Simulation summary

PBE0-D3(BJ)/SMD//B3LYP-D4 predicts that Ge–Si bond breaking mediated by two HF in the SiGe model compound Ge(SiH$_{3}$)(OH)$_{2}$-SiH$_{3}$ in water (reactants plus 3 explicit H2O, preformed etchant complex conc. 1 M, direct non-adduct route) (remark: this method missed its lab check) has a Gibbs energy of the reactant complex relative to the separated reactants (25 °C) of 14.2 kJ/mol, a Gibbs energy of the first transition state relative to the separated reactants (Ge-F forms and Ge-Si breaks, 25 °C) of 148.6 kJ/mol, a Gibbs energy of the intermediate relative to the separated reactants (with the bond broken and a new group on the center, 25 °C) of 142.4 kJ/mol and a Gibbs energy of the product complex relative to the separated reactants (25 °C) of 3.2 kJ/mol.
ωB97M-V/SMD//B3LYP-D4 predicts that Zr–N bond cleavage in Zr(OH)$_{3}$-NHZr(OH)$_{3}$ (a cluster model of an oxidized zirconium nitride surface) by HF$_{2}$⁻ in aqueous solution (1 M etchant, 3 more waters treated explicitly, bond from the metal to the incoming group forms first) (remark: this method missed its lab check; includes the metal's uptake of water; the metal may hold too few waters; forms with a further bridge, which can be much lower, were left out) has a Gibbs energy of the reactant complex relative to the separated reactants (25 °C) of -102.9 kJ/mol, a Gibbs energy of the first transition state relative to the separated reactants (Zr-F forms, 25 °C) of -89.2 kJ/mol, a Gibbs energy of the first intermediate relative to the separated reactants (with the bond whole and a new group other than water on the metal, 25 °C) of -160.4 kJ/mol, a Gibbs energy of the second transition state relative to the separated reactants (Zr-F forms, 25 °C) of -139.5 kJ/mol, a Gibbs energy of the second intermediate relative to the separated reactants (with the bond whole and a new group other than water on the metal, 25 °C) of -215.6 kJ/mol and a Gibbs energy of the product complex relative to the separated reactants (25 °C) of -211.9 kJ/mol.
r2SCAN-D4/SMD//B3LYP-D4 gives the aqueous cleavage of the Si-O bond of Si(OH)2-O in the ring Si(OH)2O(SiH2O)2 (a cluster model of strained SiO2) by water (helped by H3PO4) (with 3 extra explicit water molecules and 1 M etchant, via an associative route) (remark: this method missed its lab check) a Gibbs energy of the reactant complex relative to the separated reactants (25 °C) of 19.0 kJ/mol, a Gibbs energy of the first transition state relative to the separated reactants (Si-O forms, 25 °C) of 67.7 kJ/mol, a Gibbs energy of the first intermediate relative to the separated reactants (adduct, 25 °C) of 53.2 kJ/mol, a Gibbs energy of the second intermediate relative to the separated reactants (adduct, 25 °C) of 55.8 kJ/mol, a Gibbs energy of the third transition state relative to the separated reactants (Si-O breaks and H transfer, 25 °C) of 64.2 kJ/mol and a Gibbs energy of the product complex relative to the separated reactants (25 °C) of 3.8 kJ/mol.
LC-ωPBE-D3(BJ)/SMD//B3LYP-D4 gives the aqueous cleavage of the Si-Si bond of SiH2-SiH2 in the ring SiH2(SiH2)3 (a cluster model of amorphous silicon) by HF2⁻ (3 further explicit waters, etchant at 1 mol/L, associative path) (remark: this method missed its lab check) a Gibbs energy of the reactant complex relative to the separated reactants (25 °C) of 25.3 kJ/mol, a Gibbs energy of the first transition state relative to the separated reactants (Si-F forms, 25 °C) of 62.3 kJ/mol, a Gibbs energy of the first intermediate relative to the separated reactants (adduct, 25 °C) of 55.9 kJ/mol, a Gibbs energy of the second transition state relative to the separated reactants (Si-Si breaks, 25 °C) of 71.8 kJ/mol, a Gibbs energy of the second intermediate relative to the separated reactants (with the bond broken and a new group on the center, 25 °C) of 59.8 kJ/mol and a Gibbs energy of the product complex relative to the separated reactants (25 °C) of -103.6 kJ/mol.
PBE0-D3(BJ)/SMD//B3LYP-D4 gives Si–O bond cleavage in the silicon oxynitride cluster model SiF$_{3}$-OSi(NH$_{2}$)$_{3}$ by F⁻ in aqueous solution (with 3 extra explicit water molecules and 1 M etchant, via an associative route) (remark: this method missed its lab check) a Gibbs energy of the reactant complex relative to the separated reactants (25 °C) of 34.8 kJ/mol, a Gibbs energy of the first intermediate relative to the separated reactants (adduct, 25 °C) of -22.7 kJ/mol, a Gibbs energy of the second transition state relative to the separated reactants (Si-O forms, 25 °C) of 6.6 kJ/mol, a Gibbs energy of the second intermediate relative to the separated reactants (adduct, 25 °C) of -9.8 kJ/mol, a Gibbs energy of the third transition state relative to the separated reactants (H transfer, 25 °C) of -10.1 kJ/mol and a Gibbs energy of the third intermediate relative to the separated reactants (adduct, 25 °C) of -20.8 kJ/mol.
LC-ωPBE-D3(BJ)/SMD//B3LYP-D4 gives the aqueous cleavage of the Si-N bond of Si(OH)3-NH2 (a cluster model of silicon nitride) by OH⁻ (1 further explicit water, etchant at 1 mol/L, associative path) (remark: this method missed its lab check; with so few waters the separated reactants lie too high, so the etchant seems too reactive) a Gibbs energy of the reactant complex relative to the separated reactants (25 °C) of -15.3 kJ/mol, a Gibbs energy of the first transition state relative to the separated reactants (Si-O forms and H transfer, 25 °C) of 34.5 kJ/mol, a Gibbs energy of the first intermediate relative to the separated reactants (adduct, 25 °C) of -0.4 kJ/mol, a Gibbs energy of the second transition state relative to the separated reactants (H transfer, 25 °C) of 11.8 kJ/mol, a Gibbs energy of the second intermediate relative to the separated reactants (adduct, 25 °C) of -3.5 kJ/mol and a Gibbs energy of the third intermediate relative to the separated reactants (adduct, 25 °C) of -6.5 kJ/mol.
PBE0-D3(BJ)/SMD//B3LYP-D4 gives the Ge(SiH$_{3}$)$_{2}$F-H + CH3CO3H reaction in water (Ge-H bond oxidation, SiGe cluster model) (reactants plus 3 explicit H2O, etchant conc. 1 M, multistep oxidative route) (remark: this method missed its lab check) a Gibbs energy of the reactant complex relative to the separated reactants (25 °C) of 22.4 kJ/mol, a Gibbs energy of the intermediate relative to the separated reactants (adduct, 25 °C) of 24.7 kJ/mol, a Gibbs energy of the second transition state relative to the separated reactants (Ge-O forms, H-O forms, Ge-H breaks and O-O breaks, 25 °C) of 99.8 kJ/mol and a Gibbs energy of the product complex relative to the separated reactants (25 °C) of -363.1 kJ/mol.
ωB97M-V/SMD//B3LYP-D4 predicts that the breaking of the Si-O bond in a cluster model of SiO$_{2}$, SiF$_{3}$-OSiH$_{3}$, on reaction with NH$_{3}$ in the aqueous phase (with 3 extra explicit water molecules and 1 M etchant, via an associative route) (remark: this method missed its lab check) has a Gibbs energy of the reactant complex relative to the separated reactants (25 °C) of 29.4 kJ/mol, a Gibbs energy of the first intermediate relative to the separated reactants (adduct, 25 °C) of 10.2 kJ/mol, a Gibbs energy of the second transition state relative to the separated reactants (Si-N forms, 25 °C) of 33.9 kJ/mol, a Gibbs energy of the second intermediate relative to the separated reactants (adduct, 25 °C) of -13.9 kJ/mol, a Gibbs energy of the third transition state relative to the separated reactants (2 H transfers, 25 °C) of 16.4 kJ/mol and a Gibbs energy of the third intermediate relative to the separated reactants (adduct, 25 °C) of 6.5 kJ/mol.
LC-ωPBE-D3(BJ)/SMD//B3LYP-D4 predicts that the aqueous oxidation of the Si-Si bond of Si(AsH2)(SiH3)(OH)-SiH3 (a cluster model of silicon with arsenic) by HO2⁻ (3 further explicit waters, etchant at 1 mol/L, multistep oxidation) (remark: this method missed its lab check) has a Gibbs energy of the reactant complex relative to the separated reactants (25 °C) of -13.2 kJ/mol, a Gibbs energy of the first transition state relative to the separated reactants (Si-O forms, 25 °C) of 24.2 kJ/mol, a Gibbs energy of the intermediate relative to the separated reactants (adduct, 25 °C) of 5.6 kJ/mol, a Gibbs energy of the second transition state relative to the separated reactants (Si-O forms, Si-Si breaks, O-O breaks and H transfer, 25 °C) of 37.3 kJ/mol and a Gibbs energy of the product complex relative to the separated reactants (25 °C) of -527.5 kJ/mol.
PBE0-D3(BJ)/SMD//B3LYP-D4 predicts that the aqueous cleavage of the Si-O bond of SiF-O at a corner of the cage Si4O6, whose other corners bear H (a cluster model of SiO2) by F⁻ (with 3 extra explicit water molecules and 1 M etchant, via an associative route) (remark: this method missed its lab check) has a Gibbs energy of the reactant complex relative to the separated reactants (25 °C) of 40.2 kJ/mol, a Gibbs energy of the intermediate relative to the separated reactants (adduct, 25 °C) of -12.7 kJ/mol, a Gibbs energy of the second transition state relative to the separated reactants (Si-O breaks, 25 °C) of 2.3 kJ/mol and a Gibbs energy of the product complex relative to the separated reactants (25 °C) of -76.8 kJ/mol.
r2SCAN-D4/SMD//B3LYP-D4 gives the aqueous cleavage of the Si-O bond of Si(OSiH3)2(CH3)-OSiH3 (a cluster model of a low-k organosilicate) by H2O2 (keeping its O-O bond) (with 3 extra explicit water molecules and 1 M etchant, via an associative route) (remark: this method missed its lab check) a Gibbs energy of the reactant complex relative to the separated reactants (25 °C) of 29.4 kJ/mol, a Gibbs energy of the intermediate relative to the separated reactants (adduct, 25 °C) of 96.6 kJ/mol and a Gibbs energy of the product complex relative to the separated reactants (25 °C) of 43.1 kJ/mol.
LC-ωPBE-D3(BJ)/SMD//B3LYP-D4 predicts that the aqueous cleavage of the Si-H bond of SiH(SiH3)2-H (a cluster model of silicon) by F⁻ with NH4⁺ (1 M pre-complexed etchant, +3 explicit H2O, associative route) (remark: this method missed its lab check) has a Gibbs energy of the reactant complex relative to the separated reactants (25 °C) of 26.4 kJ/mol, a Gibbs energy of the first transition state relative to the separated reactants (Si-F forms, 25 °C) of 73.5 kJ/mol, a Gibbs energy of the intermediate relative to the separated reactants (adduct, 25 °C) of 67.2 kJ/mol, a Gibbs energy of the second transition state relative to the separated reactants (Si-H breaks and H transfer, 25 °C) of 106.0 kJ/mol and a Gibbs energy of the product complex relative to the separated reactants (25 °C) of 1.6 kJ/mol.
ωB97M-V/C-PCM//B3LYP-D4 predicts that the aqueous cleavage of the Ti-O bond of Ti(OH)3-OSi(OH)3 (a cluster model of a silicate of Ti) by water (3 extra explicit H2O, pure water, hydrolysis reaction) (remark: this method missed its lab check; includes the metal's uptake of water; the metal may hold too few waters; forms with a further bridge, which can be much lower, were left out) has a Gibbs energy of the reactant complex relative to the separated reactants (25 °C) of -4.3 kJ/mol, a Gibbs energy of the transition state relative to the separated reactants (Ti-O breaks, 25 °C) of 29.3 kJ/mol and a Gibbs energy of the product complex relative to the separated reactants (25 °C) of 21.7 kJ/mol.
PBE0-D3(BJ)/SMD//B3LYP-D4 gives the Si-N bond-breaking reaction in wet etching of silicon nitride by aqueous HF plus H$_{3}$O⁺ (cluster model Si(NH$_{2}$)$_{3}$-NHSiF$_{3}$) (1 M pre-complexed etchant, +3 explicit H2O, associative route) (remark: this method missed its lab check) a Gibbs energy of the reactant complex relative to the separated reactants (25 °C) of -25.4 kJ/mol, a Gibbs energy of the first transition state relative to the separated reactants (Si-O forms and H transfer, 25 °C) of -2.5 kJ/mol, a Gibbs energy of the first intermediate relative to the separated reactants (adduct, 25 °C) of -38.4 kJ/mol, a Gibbs energy of the second intermediate relative to the separated reactants (adduct, 25 °C) of -84.0 kJ/mol, a Gibbs energy of the third transition state relative to the separated reactants (H transfer, 25 °C) of -74.2 kJ/mol and a Gibbs energy of the third intermediate relative to the separated reactants (adduct, 25 °C) of -80.1 kJ/mol.
LC-ωPBE-D3(BJ)/SMD//B3LYP-D4 predicts that Si-Si bond cleavage in SiH(OH)$_{2}$-SiH$_{3}$ (a cluster model of silicon) by HF in aqueous solution (with 3 extra explicit water molecules and 1 M etchant, via an associative route) (remark: this method missed its lab check) has a Gibbs energy of the reactant complex relative to the separated reactants (25 °C) of 21.9 kJ/mol, a Gibbs energy of the first transition state relative to the separated reactants (Si-F forms and H transfer, 25 °C) of 52.8 kJ/mol, a Gibbs energy of the intermediate relative to the separated reactants (adduct, 25 °C) of 47.5 kJ/mol, a Gibbs energy of the second transition state relative to the separated reactants (Si-Si breaks and 3 H transfers, 25 °C) of 87.6 kJ/mol and a Gibbs energy of the product complex relative to the separated reactants (25 °C) of -104.3 kJ/mol.
LC-ωPBE-D3(BJ)/SMD//B3LYP-D4 predicts that the cleavage of the Ge–H bond in the germanium cluster model Ge(GeH$_{3}$)(OH)$_{2}$–H by HF in aqueous solution (with 3 extra explicit water molecules and 1 M etchant, via an associative route) (remark: this method missed its lab check) has a Gibbs energy of the reactant complex relative to the separated reactants (25 °C) of 20.5 kJ/mol, a Gibbs energy of the intermediate relative to the separated reactants (adduct, 25 °C) of 65.2 kJ/mol, a Gibbs energy of the second transition state relative to the separated reactants (Ge-H breaks and H transfer, 25 °C) of 124.9 kJ/mol and a Gibbs energy of the product complex relative to the separated reactants (25 °C) of -9.8 kJ/mol.
ωB97M-V/SMD//B3LYP-D4 predicts that Ge–H bond scission by OH⁻(aq) in the Ge(GeH$_{3}$)$_{2}$(OH)-H cluster model of germanium (with 3 extra explicit water molecules and 1 M etchant, via an associative route) (remark: this method missed its lab check) has a Gibbs energy of the reactant complex relative to the separated reactants (25 °C) of 15.3 kJ/mol, a Gibbs energy of the first transition state relative to the separated reactants (Ge-O forms and H transfer, 25 °C) of 37.5 kJ/mol, a Gibbs energy of the first intermediate relative to the separated reactants (adduct, 25 °C) of 28.1 kJ/mol, a Gibbs energy of the second intermediate relative to the separated reactants (with the bond broken and a new group on the center, 25 °C) of 90.1 kJ/mol, a Gibbs energy of the third transition state relative to the separated reactants (H transfer, 25 °C) of 91.5 kJ/mol and a Gibbs energy of the product complex relative to the separated reactants (25 °C) of -9.4 kJ/mol.
r2SCAN-D4/SMD//B3LYP-D4 gives the aqueous-phase scission of the Si-C linkage by HF in the Si(OH)$_{2}$F-CH$_{3}$ cluster representing a low-κ SiCOH dielectric (with 3 extra explicit water molecules and 1 M etchant, via an associative route) (remark: this method missed its lab check) a Gibbs energy of the reactant complex relative to the separated reactants (25 °C) of 9.5 kJ/mol, a Gibbs energy of the first transition state relative to the separated reactants (Si-F forms and H transfer, 25 °C) of 44.0 kJ/mol, a Gibbs energy of the intermediate relative to the separated reactants (adduct, 25 °C) of 34.1 kJ/mol, a Gibbs energy of the second transition state relative to the separated reactants (Si-C breaks and 2 H transfers, 25 °C) of 133.6 kJ/mol and a Gibbs energy of the product complex relative to the separated reactants (25 °C) of -95.0 kJ/mol.
r2SCAN-D4/SMD//B3LYP-D4 gives the HCl-assisted H$_{2}$O$_{2}$ oxidation of the Si-Si bond of the Si model cluster Si(SiH$_{3}$)(OH)$_{2}$-SiH$_{3}$ in aqueous solution (+3 explicit H2O, [preassociated etchant] = 1 M, stepwise oxidation) (remark: this method missed its lab check) a Gibbs energy of the reactant complex relative to the separated reactants (25 °C) of 5.8 kJ/mol, a Gibbs energy of the intermediate relative to the separated reactants (adduct, 25 °C) of 51.8 kJ/mol, a Gibbs energy of the second transition state relative to the separated reactants (Si-O forms, Si-Si breaks, O-O breaks and H transfer, 25 °C) of 42.9 kJ/mol and a Gibbs energy of the product complex relative to the separated reactants (25 °C) of -533.7 kJ/mol.
LC-ωPBE-D3(BJ)/SMD//B3LYP-D4 gives B–O scission by aqueous F⁻ in borosilicate glass modeled as the B(OH)$_{2}$–OSi(OH)$_{3}$ cluster (with 3 extra explicit water molecules and 1 M etchant, via an associative route) (remark: this method missed its lab check) a Gibbs energy of the reactant complex relative to the separated reactants (25 °C) of 13.5 kJ/mol, a Gibbs energy of the first transition state relative to the separated reactants (B-F forms, 25 °C) of 37.4 kJ/mol, a Gibbs energy of the intermediate relative to the separated reactants (adduct, 25 °C) of 5.3 kJ/mol, a Gibbs energy of the second transition state relative to the separated reactants (B-O breaks, 25 °C) of 74.7 kJ/mol and a Gibbs energy of the product complex relative to the separated reactants (25 °C) of 13.8 kJ/mol.
LC-ωPBE-D3(BJ)/SMD//B3LYP-D4 gives the aqueous cleavage of the Si-O bond of SiF3-OSO2OH (a cluster model of SiO2 in sulfuric acid) by F⁻ (with 3 extra explicit water molecules and 1 M etchant, via an associative route) (remark: this method missed its lab check) a Gibbs energy of the reactant complex relative to the separated reactants (25 °C) of -72.7 kJ/mol, a Gibbs energy of the first transition state relative to the separated reactants (Si-F forms and H transfer, 25 °C) of -65.1 kJ/mol, a Gibbs energy of the first intermediate relative to the separated reactants (adduct, 25 °C) of -118.2 kJ/mol, a Gibbs energy of the second transition state relative to the separated reactants (Si-O forms and H transfer, 25 °C) of -97.5 kJ/mol, a Gibbs energy of the second intermediate relative to the separated reactants (adduct, 25 °C) of -128.4 kJ/mol and a Gibbs energy of the third intermediate relative to the separated reactants (adduct, 25 °C) of -108.2 kJ/mol.
ωB97M-V/C-PCM//B3LYP-D4 predicts that aqueous silicon–silicon bond oxidation in the SiH$_{2}$(OH)–SiH$_{2}$SiH$_{3}$ cluster model of Si with peracetic acid as the oxidizer (reactants plus 3 explicit H2O, etchant conc. 1 M, multistep oxidative route) (remark: this method missed its lab check) has a Gibbs energy of the reactant complex relative to the separated reactants (25 °C) of 26.5 kJ/mol, a Gibbs energy of the first transition state relative to the separated reactants (Si-O forms and 3 H transfers, 25 °C) of 81.1 kJ/mol, a Gibbs energy of the intermediate relative to the separated reactants (adduct, 25 °C) of 73.5 kJ/mol, a Gibbs energy of the second transition state relative to the separated reactants (Si-O forms, Si-Si breaks and O-O breaks, 25 °C) of 92.7 kJ/mol and a Gibbs energy of the product complex relative to the separated reactants (25 °C) of -511.1 kJ/mol.
PBE0-D3(BJ)/SMD//B3LYP-D4 predicts that the rupture of the Si–O linkage of Si(OH)$_{2}$F-OH by HF acting together with H$_{3}$O⁺ in water (1 M pre-complexed etchant, +3 explicit H2O, associative route) (remark: this method missed its lab check) has a Gibbs energy of the reactant complex relative to the separated reactants (25 °C) of 17.0 kJ/mol, a Gibbs energy of the first transition state relative to the separated reactants (Si-F forms and H transfer, 25 °C) of 48.9 kJ/mol, a Gibbs energy of the first intermediate relative to the separated reactants (adduct, 25 °C) of 31.4 kJ/mol, a Gibbs energy of the second intermediate relative to the separated reactants (adduct, 25 °C) of 15.9 kJ/mol, a Gibbs energy of the third transition state relative to the separated reactants (Si-O breaks, 25 °C) of 28.1 kJ/mol and a Gibbs energy of the product complex relative to the separated reactants (25 °C) of 0.8 kJ/mol.
PBE0-D3(BJ)/SMD//B3LYP-D4 gives the aqueous cleavage of the Si-Cl bond of Si(OSiH3)3-Cl (a cluster model of SiO2 with leftover Cl) by F⁻ (with 3 extra explicit water molecules and 1 M etchant, via an associative route) (remark: this method missed its lab check) a Gibbs energy of the reactant complex relative to the separated reactants (25 °C) of 44.2 kJ/mol, a Gibbs energy of the intermediate relative to the separated reactants (adduct, 25 °C) of 8.4 kJ/mol, a Gibbs energy of the second transition state relative to the separated reactants (Si-Cl breaks, 25 °C) of 19.3 kJ/mol and a Gibbs energy of the product complex relative to the separated reactants (25 °C) of -39.9 kJ/mol.
ωB97M-V/C-PCM//B3LYP-D4 gives the aqueous reaction between the OH⁻ anion and SiH(SiH$_{3}$)$_{2}$-H (a cluster analogue of silicon) that breaks the Si–H bond (1 further explicit water, etchant at 1 mol/L, associative path) (remark: this method missed its lab check; with so few waters the separated reactants lie too high, so the etchant seems too reactive) a Gibbs energy of the reactant complex relative to the separated reactants (25 °C) of 30.7 kJ/mol, a Gibbs energy of the first transition state relative to the separated reactants (Si-O forms, 25 °C) of 21.1 kJ/mol, a Gibbs energy of the intermediate relative to the separated reactants (adduct, 25 °C) of -14.9 kJ/mol, a Gibbs energy of the second transition state relative to the separated reactants (Si-H breaks and H transfer, 25 °C) of 23.6 kJ/mol and a Gibbs energy of the product complex relative to the separated reactants (25 °C) of -76.8 kJ/mol.
PBE0-D3(BJ)/SMD//B3LYP-D4 predicts that the aqueous oxidation of the Si-H bond of Si(OSiH3)3-H (a cluster model of silicon's native oxide) by peracetic acid (reactants plus 3 explicit H2O, etchant conc. 1 M, multistep oxidative route) (remark: this method missed its lab check) has a Gibbs energy of the reactant complex relative to the separated reactants (25 °C) of 26.7 kJ/mol, a Gibbs energy of the intermediate relative to the separated reactants (adduct, 25 °C) of 72.4 kJ/mol, a Gibbs energy of the second transition state relative to the separated reactants (H-O forms, Si-H breaks, O-O breaks and H transfer, 25 °C) of 96.0 kJ/mol and a Gibbs energy of the product complex relative to the separated reactants (25 °C) of -427.2 kJ/mol.
r2SCAN-D4/SMD//B3LYP-D4 predicts that the breaking of the Si-C bond in a cluster model of SiCN, Si(NH$_{2}$)$_{3}$-CH$_{2}$SiH$_{3}$, on reaction with HF in the aqueous phase (with 3 extra explicit water molecules and 1 M etchant, via an associative route) (remark: this method missed its lab check) has a Gibbs energy of the reactant complex relative to the separated reactants (25 °C) of -10.6 kJ/mol, a Gibbs energy of the first transition state relative to the separated reactants (Si-F forms, 25 °C) of 6.3 kJ/mol, a Gibbs energy of the first intermediate relative to the separated reactants (adduct, 25 °C) of -48.7 kJ/mol, a Gibbs energy of the second transition state relative to the separated reactants (Si-O forms and H transfer, 25 °C) of 29.0 kJ/mol, a Gibbs energy of the second intermediate relative to the separated reactants (adduct, 25 °C) of -48.6 kJ/mol and a Gibbs energy of the third transition state relative to the separated reactants (Si-C breaks and H transfer, 25 °C) of 60.8 kJ/mol.
LC-ωPBE-D3(BJ)/SMD//B3LYP-D4 predicts that Si-N bond breaking by acid hydrolysis (H$_{3}$O⁺ in water, Si3N4 cluster model Si(NH$_{2}$)$_{2}$F-NHSiH$_{3}$) (no further explicit waters, etchant at 1 mol/L, associative path) (remark: this method missed its lab check; with so few waters the separated reactants lie too high, so the etchant seems too reactive) has a Gibbs energy of the reactant complex relative to the separated reactants (25 °C) of -72.7 kJ/mol, a Gibbs energy of the first transition state relative to the separated reactants (Si-O forms and H transfer, 25 °C) of -12.5 kJ/mol, a Gibbs energy of the first intermediate relative to the separated reactants (adduct, 25 °C) of -141.2 kJ/mol, a Gibbs energy of the second transition state relative to the separated reactants (H transfer, 25 °C) of -10.5 kJ/mol, a Gibbs energy of the second intermediate relative to the separated reactants (adduct, 25 °C) of -118.9 kJ/mol and a Gibbs energy of the third transition state relative to the separated reactants (Si-N breaks, 25 °C) of -85.6 kJ/mol.
PBE0-D3(BJ)/SMD//B3LYP-D4 gives the aqueous cleavage of the Si-O bond of Si(CH3)2(OH)-OSiH3 (a cluster model of a low-k organosilicate) by F⁻ (3 further explicit waters, etchant at 1 mol/L, associative path) (remark: this method missed its lab check) a Gibbs energy of the reactant complex relative to the separated reactants (25 °C) of 25.3 kJ/mol, a Gibbs energy of the first transition state relative to the separated reactants (Si-F forms, 25 °C) of 73.0 kJ/mol, a Gibbs energy of the intermediate relative to the separated reactants (adduct, 25 °C) of 70.5 kJ/mol, a Gibbs energy of the second transition state relative to the separated reactants (Si-O breaks, 25 °C) of 82.1 kJ/mol and a Gibbs energy of the product complex relative to the separated reactants (25 °C) of 34.4 kJ/mol.
ωB97M-V/SMD//B3LYP-D4 predicts that the Si(NH$_{2}$)$_{2}$F-NHSiH$_{3}$ + 2 HF reaction in water (Si–N cleavage, silicon nitride cluster model) (1 M pre-complexed etchant, +3 explicit H2O, associative route) (remark: this method missed its lab check) has a Gibbs energy of the reactant complex relative to the separated reactants (25 °C) of 1.3 kJ/mol, a Gibbs energy of the first transition state relative to the separated reactants (Si-F forms and H transfer, 25 °C) of 8.7 kJ/mol, a Gibbs energy of the first intermediate relative to the separated reactants (adduct, 25 °C) of -42.2 kJ/mol, a Gibbs energy of the second transition state relative to the separated reactants (H transfer, 25 °C) of -33.6 kJ/mol, a Gibbs energy of the second intermediate relative to the separated reactants (adduct, 25 °C) of -57.4 kJ/mol and a Gibbs energy of the third intermediate relative to the separated reactants (adduct, 25 °C) of -118.2 kJ/mol.
LC-ωPBE-D3(BJ)/SMD//B3LYP-D4 predicts that the aqueous cleavage of the Si-O bond of Si(OH)3-OSi(OH)F2 (a cluster model of SiO2) by water (3 further explicit waters, in pure water, associative path) (remark: this method missed its lab check) has a Gibbs energy of the reactant complex relative to the separated reactants (25 °C) of -0.1 kJ/mol, a Gibbs energy of the intermediate relative to the separated reactants (adduct, 25 °C) of 67.7 kJ/mol and a Gibbs energy of the product complex relative to the separated reactants (25 °C) of 12.5 kJ/mol.
ωB97M-V/SMD//B3LYP-D4 gives the aqueous-phase scission of the Si-C linkage by HF in the SiF$_{3}$-CH$_{3}$ cluster representing a low-κ SiCOH dielectric (with 2 extra explicit water molecules and 1 M etchant, via an associative route) (remark: this method missed its lab check) a Gibbs energy of the reactant complex relative to the separated reactants (25 °C) of 29.8 kJ/mol, a Gibbs energy of the first transition state relative to the separated reactants (Si-F forms and H transfer, 25 °C) of 41.2 kJ/mol, a Gibbs energy of the intermediate relative to the separated reactants (adduct, 25 °C) of 36.1 kJ/mol, a Gibbs energy of the second transition state relative to the separated reactants (Si-O forms, Si-C breaks and 2 H transfers, 25 °C) of 142.6 kJ/mol and a Gibbs energy of the product complex relative to the separated reactants (25 °C) of -64.2 kJ/mol.